compound  symmetry  method  magnetic moment [Bohr magnetons per atom]
LaCeCu2Ge2  P-6m2  PBEsol  0.13